DFT results

Na$_{4}$SrSI$_{4}$ (space group Pmmn) was studied in diffusion Monte Carlo on cohesion (with LDA's fixed nodes, against r2SCAN), where its change in cohesive energy on going from DFT to diffusion QMC equals 0.07 eV/atom.

Within diffusion Monte Carlo on cohesion (with LDA's fixed nodes, against r2SCAN), BeSi$_{4}$As$_{2}$ (space group I4$_{1}$/amd) is found to have a change in cohesive energy on going from DFT to diffusion QMC of -0.06 eV/atom.

Within diffusion Monte Carlo on cohesion (with LDA's fixed nodes, against r2SCAN+rVV10), (ClO$_{2}$F)$_{2}$(Cl$_{2}$)(ClF$_{3}$)$_{2}$ (space group P$\bar{1}$) is found to have a change in cohesive energy on going from DFT to diffusion QMC of -0.31 eV/atom.

Within diffusion Monte Carlo on cohesion (with LDA's fixed nodes, against r2SCAN), CsAsTeO$_{6}$ (space group P312) is found to have a change in cohesive energy on going from DFT to diffusion QMC of -0.14 eV/atom.

Within diffusion Monte Carlo on cohesion (with LDA's fixed nodes, against r2SCAN+rVV10), ZrSe$_{3}$ (space group P2$_{1}$/m) is found to have a change in cohesive energy on going from DFT to diffusion QMC of -0.14 eV/atom.

Within diffusion Monte Carlo on cohesion (with LDA's fixed nodes, against r2SCAN), MgP$_{4}$ (space group P2$_{1}$/c) is found to have a change in cohesive energy on going from DFT to diffusion QMC of -0.06 eV/atom.

orthorhombic BeSiN$_{2}$ was studied in diffusion Monte Carlo on cohesion (with LDA's fixed nodes, against r2SCAN), where its change in cohesive energy on going from DFT to diffusion QMC equals -0.03 eV/atom.

icosahedral boron arsenide (B$_{6}$As) was studied in diffusion Monte Carlo on cohesion (with LDA's fixed nodes, against r2SCAN+rVV10), where its change in cohesive energy on going from DFT to diffusion QMC equals -0.23 eV/atom.

Within diffusion Monte Carlo on cohesion (with LDA's fixed nodes, against r2SCAN+rVV10), IF$_{7}$ (space group Aea2) is found to have a change in cohesive energy on going from DFT to diffusion QMC of -0.19 eV/atom.

Within diffusion Monte Carlo on cohesion (with LDA's fixed nodes, against r2SCAN+rVV10), AsSeI (space group P3m1) is found to have a change in cohesive energy on going from DFT to diffusion QMC of -0.25 eV/atom.

Within diffusion Monte Carlo on cohesion (with LDA's fixed nodes, against r2SCAN+rVV10), SbTeBr (space group P3m1) is found to have a change in cohesive energy on going from DFT to diffusion QMC of -0.20 eV/atom.

Within diffusion Monte Carlo on cohesion (with LDA's fixed nodes, against r2SCAN+rVV10), 3R-ZrCl$_{2}$ (space group R3m) is found to have a change in cohesive energy on going from DFT to diffusion QMC of -0.04 eV/atom.

RbClO$_{4}$ (space group Pnma) was studied in diffusion Monte Carlo on cohesion (with LDA's fixed nodes, against r2SCAN+rVV10), where its change in cohesive energy on going from DFT to diffusion QMC equals -0.24 eV/atom.

(ClO2F)4(Cl2) (space group P-1) was studied in diffusion Monte Carlo on cohesion (with LDA's fixed nodes, against r2SCAN+rVV10), where its change in cohesive energy on going from DFT to diffusion QMC equals -0.33 eV/atom.

Within diffusion Monte Carlo on cohesion (with LDA's fixed nodes, against r2SCAN+rVV10), normal spinel MgAl$_{2}$O$_{4}$ is found to have a change in cohesive energy on going from DFT to diffusion QMC of -0.15 eV/atom.

Within diffusion Monte Carlo on cohesion (with LDA's fixed nodes, against r2SCAN+rVV10), BrF$_{3}$ (space group Cmc2$_{1}$) is found to have a change in cohesive energy on going from DFT to diffusion QMC of -0.26 eV/atom.

Within diffusion Monte Carlo on cohesion (with LDA's fixed nodes, against r2SCAN+rVV10), T2-MgAl$_{2}$C$_{2}$ is found to have a change in cohesive energy on going from DFT to diffusion QMC of -0.21 eV/atom.

AsSeBr (space group P3m1) was studied in diffusion Monte Carlo on cohesion (with LDA's fixed nodes, against r2SCAN+rVV10), where its change in cohesive energy on going from DFT to diffusion QMC equals -0.20 eV/atom.

Within diffusion Monte Carlo on cohesion (with LDA's fixed nodes, against r2SCAN+rVV10), BrF (space group Cmc2$_{1}$) is found to have a change in cohesive energy on going from DFT to diffusion QMC of -0.16 eV/atom.

CsK$_{2}$P (space group Fm$\bar{3}$m) was studied in diffusion Monte Carlo on cohesion (with LDA's fixed nodes, against r2SCAN+rVV10), where its change in cohesive energy on going from DFT to diffusion QMC equals -0.10 eV/atom.

Within diffusion Monte Carlo on cohesion (with LDA's fixed nodes, against r2SCAN+rVV10), MgBe$_{3}$S$_{4}$ (space group I$\bar{4}$2m) is found to have a change in cohesive energy on going from DFT to diffusion QMC of -0.26 eV/atom.

Within diffusion Monte Carlo on cohesion (with LDA's fixed nodes, against r2SCAN+rVV10), LiBeN (space group P2$_{1}$/c) is found to have a change in cohesive energy on going from DFT to diffusion QMC of -0.20 eV/atom.

AlSeCl$_{7}$ (space group P1) was studied in diffusion Monte Carlo on cohesion (with LDA's fixed nodes, against r2SCAN+rVV10), where its change in cohesive energy on going from DFT to diffusion QMC equals -0.10 eV/atom.

Within diffusion Monte Carlo on cohesion (with LDA's fixed nodes, against r2SCAN+rVV10), anti-Ruddlesden-Popper Sr4Sb2O (space group I4/mmm) is found to have a change in cohesive energy on going from DFT to diffusion QMC of -0.28 eV/atom.

Sc2SeS2 (space group Immm) was studied in diffusion Monte Carlo on cohesion (with LDA's fixed nodes, against r2SCAN), where its change in cohesive energy on going from DFT to diffusion QMC equals -0.12 eV/atom.

KIO$_{4}$ (space group I4$_{1}$/a) was studied in diffusion Monte Carlo on cohesion (with LDA's fixed nodes, against r2SCAN+rVV10), where its change in cohesive energy on going from DFT to diffusion QMC equals -0.22 eV/atom.

As$_{2}$TeSe$_{2}$ (space group R3m) was studied in diffusion Monte Carlo on cohesion (with LDA's fixed nodes, against r2SCAN+rVV10), where its change in cohesive energy on going from DFT to diffusion QMC equals -0.23 eV/atom.

BeB$_{2}$ (space group F$\bar{4}$3m) was studied in diffusion Monte Carlo on cohesion (with LDA's fixed nodes, against r2SCAN), where its change in cohesive energy on going from DFT to diffusion QMC equals -0.31 eV/atom.

Within diffusion Monte Carlo on cohesion (with LDA's fixed nodes, against r2SCAN+rVV10), Ca$_{7}$Sb$_{3}$ON (space group I4mm) is found to have a change in cohesive energy on going from DFT to diffusion QMC of -0.39 eV/atom.

beta-Be$_{3}$N$_{2}$ was studied in diffusion Monte Carlo on cohesion (with LDA's fixed nodes, against r2SCAN+rVV10), where its change in cohesive energy on going from DFT to diffusion QMC equals -0.31 eV/atom.

Within diffusion Monte Carlo on cohesion (with LDA's fixed nodes, against r2SCAN+rVV10), BeBr$_{2}$ (space group Ibam) is found to have a change in cohesive energy on going from DFT to diffusion QMC of -0.12 eV/atom.

Within diffusion Monte Carlo on cohesion (with LDA's fixed nodes, against r2SCAN+rVV10), calcite CaCO$_{3}$ is found to have a change in cohesive energy on going from DFT to diffusion QMC of -0.17 eV/atom.